Computed values

According to ωB97M-V/SMD//B3LYP-D4 with no outer waters, the aqueous conversion of [Ta(C2H3O2)2(OH)3] (distorted pentagonal bipyramidal, singlet, ligand bound by 4 carboxyl O) to [Ta(C2H3O2)(C2H4O2)(OH)4] (octahedral, singlet, ligand bound by 2 carboxyl O, protonated at carboxyl O) (balanced by liquid water; ligand, in any protonation state: acetate) (remark: not checked against measurements) has a standard free energy change ΔG° at 25 °C of 18.4 kJ mol⁻¹.

According to PBEsol with a finer k-mesh on r2SCAN+rVV10 geometries, a short-circuited thin-film capacitor of (001)-oriented P4mm PbTiO3 contacted by the SrO planes of two SrRuO3(001) electrodes (17 cation planes with TiO2 outermost, ε_biaxial = -3%, SrRuO3 (Pm-3m perovskite) strained to the film's in-plane cell, sharp-interface monodomain model) (remark: the same calculation in r2SCAN+rVV10 missed its lab check; sensitive to spin; carriers spilled into the film in r2SCAN+rVV10, so barriers and fields reflect a pinned band edge, not the interface; includes any change in the interface's bonding) has a ferroelectric modulation of the electron barrier height (polarisation away from minus towards the electrode) of 2.25 eV.

At the rev-vdW-DF2 level, the formation of SiH2OC(CH3)(CHC(CH3)(O))* and H* from SiH3OC(CH3)(CHC(CH3)(O))* on MnP-structured RhSi(011) terminated by Si atoms (axes chosen so that b < a < c) (remark: not checked against measurements; a lower, chelated state may have been missed) shows an energy change of the surface reaction, each species adsorbed on its own of -1.58 eV.

According to LAK on r2SCAN geometries, an In atom (neighbours O at 2.10, 2.11, 2.17, 2.17 and 2.35 Å; H at 2.17 Å; nearest metal Zn at 3.08 Å; 2.17 Å from the defect) at an O vacancy holding one H (charge 0; as H on metal; the missing O was bonded to 2 In, 1 Ga and 1 Zn; nearest metals Zn at 1.9 Å, Ga at 1.9 Å, In at 2.0 Å, In at 2.4 Å and Zn at 3.2 Å) in amorphous InGaZnO4 (cooled at 3 K/ps) (remark: a learned potential made the glass; it may ionize in a larger cell; this form is never the stable one in HSE06) has a local s spin magnetization inside the PAW sphere of 0.003 electrons, a p contribution to the atom's net spin in its projector augmented-wave (PAW) sphere of 0.005 electrons and a d spin density integrated over the atom's PAW sphere of 0.003 electrons.

At the rev-vdW-DF2 level, CHCHC* dissociation into CHCC* and H* on the Si-terminated C49-TiSi2(021) surface (a < c < b) (remark: a much lower path may exist) shows a r(C···H) of the scissile bond in the transition structure of 1.34 Å, a magnitude of the imaginary frequency at the transition state in the rigid-slab approximation of 373 cm^-1, a total net Bader charge of the adsorbed species in the TS geometry of -2.33 e and a ΔZPE‡ (forward) of -0.18 eV.

According to r2SCAN-D4//ωB97X-D3(BJ), the reactant complex of the gas-phase abstraction Co(acac)2 + H → Co(CH3C(O)CHC(CH2)O)(acac) + H2 (quintet; acac: acetylacetonate) (remark: not checked against measurements) has a relative enthalpy at 298 K (vs. separated reactants) of -0.2 kJ mol⁻¹.

At the transition-state theory on HSE06-D3(BJ)//r2SCAN+rVV10 level, the etch step (*Si)Si(OH)3 + HCl(g) → *SiH + SiCl(OH)3(g) (HCl breaking the last Si-Si back bond) on H-terminated Si(111) (one H per surface Si atom) (1.15 nm² slab model) (remark: r2SCAN+rVV10 missed its lab check on barriers) shows a log₁₀ of the barrier-crossing rate (s⁻¹ per free site) from the gas phase at 25 °C and 1 Torr of -14.9, a log₁₀ of the barrier-crossing rate (s⁻¹ per free site) from the gas phase at 250 °C and 1 Torr of -7.8, a log₁₀ of the barrier-crossing rate (s⁻¹ per free site) from the gas phase at 600 °C and 1 Torr of -3.9, a log₁₀ of the surface reaction rate constant k (s⁻¹) from the adsorbed state at 25 °C of -11.3, a log₁₀ of the surface reaction rate constant k (s⁻¹) from the adsorbed state at 250 °C of -1.6 and a log₁₀ of the surface reaction rate constant k (s⁻¹) from the adsorbed state at 600 °C of 3.5.

According to DD-RSH-CAM, the Re_Si defect in sinoite (disilicon dinitride oxide) (remark: the carriers may be the host's own; a charge may not be stable) has a lowest stable defect charge state of -4 e.

At the hybrid DFT (HSE06) level, wurtzite Al0.67Sc0.33N with Ga on 16.7% of the cation sites (stress-free, one quasi-random Al24Sc16Ga8N48 cell) (remark: not checked against measurements) shows a unit-cell edge length a of 3.271 Å and a c-axis length of 5.053 Å.

According to r2SCAN on HSE06 geometries, the Cr_Hf defect in monoclinic hafnium oxide (charge +2, spin 1, about C1 symmetry, nucleus: Hf with 7 O at 2.01 to 2.29 Å, 3.93 Å from the atom with the most spin) (remark: a lower, rearranged state exists) has a site spin magnetisation (Voronoi-cell integration) of -0.011 electrons.

At the HSE06 on r2SCAN geometries level, an O atom (bonded to 2 Ga and 1 Zn; 2.59 Å from the defect) at interstitial H (charge -1; as H on metal; nearest metals Ga at 1.6 Å, Ga at 2.4 Å, In at 2.4 Å, Zn at 2.5 Å and Zn at 3.2 Å) in amorphous multicomponent oxide with In, Ga and Zn cations in a mole ratio of 1:1:2 (remark: such values missed their lab check; a learned potential made the glass; usually not the lowest form at this charge) shows a nuclear quadrupole coupling constant C_Q of ¹⁷O of 7.05 MHz.

According to DFT (r2SCAN), a random diamond-cubic Si0.5Ge0.5 alloy has a unit-cell edge length a of 5.553 Å, an average Ge-Ge bond length of 2.446 Å, an average germanium-silicon bond length of 2.403 Å and an average Si-Si bond length of 2.367 Å.

According to rev-vdW-DF2, the loss of one H atom from adsorbed CHCNCH to the Al/Co-terminated CoAl(110) surface, leaving CHNCC* and H* has a r(C···H) of the scissile bond in the transition structure of 1.60 Å, a magnitude of the imaginary frequency at the transition state in the rigid-slab approximation of 831 cm^-1, a total net Bader charge of the adsorbed species in the TS geometry of -1.30 e and a ΔZPE‡ (forward) of -0.14 eV.

According to rev-vdW-DF2, the reaction Ti(N(CH3)2)2(NH2)* + H* → Ti(N(CH3)2)(NH2)* + HN(CH3)2* on N/Ti-terminated TiN(100) (remark: the saddle is only one stage's, and another may be higher; DFT didn't follow the whole path) has a r(Ti···N) of the scissile bond in the transition structure of 2.20 Å, a N-H bond length in the transition state (forming bond) of 1.33 Å, a magnitude of the imaginary frequency at the transition state in the rigid-slab approximation of 1299 cm^-1, a total net Bader charge of the adsorbed species in the TS geometry of 0.38 e and a ΔZPE‡ (forward) of 0.05 eV.

According to PBEsol ΔSCF on r2SCAN+rVV10 geometries, a surface Mo atom (bonded to 10 Mo, and to C of the adsorbate; level with the adsorbate-free surface's top heavy atom; one of 2 alike) beside the adsorbed product of the step GaMe3 → GaMe2* + Me* on bare Mo(110) (coverage 0.89 per nm²) (remark: its lab check passed, but had no case like this; the product may have lower forms) has a binding energy of the Mo 3d5/2 photoemission line (zero at the Fermi level, calibrated using one measured line) of 227.74 eV and a Mo 3d5/2 relative binding energy (substrate line set to zero) of -0.16 eV.

According to r2SCAN+rVV10, the reaction OH(surface) + 1/2 Cl2(g) → Cl(surface) + 1/2 O2(g) + 1/2 H2(g) on low (α) cristobalite SiO2(101) with 4.9 nm⁻² single silanols, after Cl substitution of 0.6 nm⁻² OH (A = 1.63 nm² per surface cell) (remark: not checked against measurements) has a mean ΔE_rxn from zero up to this coverage of 1.69 eV.

According to RPBE//rev-vdW-DF2, CH3C(CH)CHC(CH2)CH3* + O* -> CH3C(C)CHC(CH2)CH3* + OH* on Ru (0001) has an E_act vs. separately adsorbed reactants of 1.39 eV.

According to DFT (r2SCAN), an In atom (neighbours O at 2.09, 2.14, 2.14, 2.14 and 2.15 Å; nearest metal In at 3.13 Å; 5.09 Å from the defect) at an O vacancy (charge +1; the missing O was bonded to 3 In; nearest metals In at 1.9 Å, In at 2.0 Å, In at 2.1 Å, In at 3.5 Å and In at 3.8 Å) in amorphous In-Zn oxide (In:Zn = 5:1) (remark: not checked against measurements; a learned potential made the glass; it may ionize in a larger cell; this method's Ga and In couplings were 30 to 70% too small in two measured radicals; the isotropic part lacks core polarization; this form is never the stable one in HSE06) has an isotropic part of the ¹¹⁵In hyperfine tensor of 138 MHz, a ¹¹⁵In HFCC (smallest-magnitude principal component) of 136 MHz, a ¹¹⁵In A-tensor principal value (middle by absolute value) of 136 MHz and a largest-magnitude eigenvalue of the In-115 hyperfine matrix of 142 MHz.

According to CCSD(T)//ωB97X-D3(BJ), dissociative electron attachment to gas-phase Ru(OH)4 forming OH⁻ and Ru(OH)3 (remark: not checked against measurements) has a thermodynamic energy threshold E_thr at 0 K of 1.15 eV.

According to r2SCAN+rVV10, HfCl4/NiO(100), clean surface (molecular adsorption, coverage 0.73 nm⁻²) (remark: no Hubbard U) has a shortest Cl_ads–Ni_surf bond distance of 2.48 Å, a shortest Hf_ads–O_surf bond distance of 1.92 Å and a maximum adsorption-induced Hf–Cl bond length change of 0.129 Å.

At the PBE0-D3(BJ)//ωB97X-D3(BJ) level, the gas-phase dissociative electron attachment e⁻ + Zr(NHMe)(OMe)3 → Zr(NHMe)(OMe)2 + OCH3⁻ (remark: not checked against measurements) shows a thermodynamic energy threshold E_thr at 0 K of 3.25 eV.

At the RPBE on r2SCAN+rVV10 geometries level, one Nb atom on an ideal, vacancy-free InSe ML membrane (freestanding) (remark: not checked against measurements; a trap on the path costs more to leave; the highest hop lies on one face, not in the crossing) shows a ΔE‡ for passage through the sheet, relative to the landing site of 0.00 eV.

At the rev-vdW-DF2 level, AlH(N(CH3)3)* dissociation to Al(N(CH3)3)* and H* on the Ir(111) surface (remark: this method missed its lab check; a bond is so stretched that an adsorbate may be little more than its pieces) shows a reaction barrier measured from the adsorbed reactant of 0.14 eV.

At the HSE06 ΔSCF level, a C atom (bonded to 4 Si at 1.88 to 1.89 Å; 6.1 Å into the 3C-SiC from the interface) in a stack of SiO2 on 3C-SiC(001) (remark: atoms' shifts narrowly missed their lab check; one small model of the interface) shows a core-level C 1s binding-energy shift (relative to the mean line inside the 3C-SiC) of 0.00 eV.